DFT-HSE06 run on H interstitial near where Al2O3 meets the (110) face of In0.5Ga0.5As, 0.3 Å into the amorphous Al2O3 from interface 2, the lower (110) face of In0.5Ga0.5As against Al2O3, bonded to 1 As at charge +1, bonded to 1 As at charge -1 (remark: one site in one model; one charge is only metastable; includes a wider rearrangement of the stack; this method missed its lab check) finished: position of the vertical 0 → -1 level above the top of the valence band of In0.5Ga0.5As = 1.37 eV, structural relaxation energy after vertical charging, q = 0 to q = -1 = 0.42 eV, position of the vertical -1 → 0 level above the top of the valence band of In0.5Ga0.5As = 0.40 eV, structural relaxation energy after vertical charging, q = -1 to q = 0 = 0.55 eV, ΔQ between the relaxed geometries of charge states 0 and -1 = 11.3 amu^½ Å